Calculated properties

Cs2Rb2Au2HCl (P2/m)
functional: MS2
remark: doubtful: it includes the strain energy of another functional's geometry
energy relative to the composition-weighted average of Cs₄Au₂HCl and Rb₄Au₂HCl in their P2/m forms: 3.870 meV/atom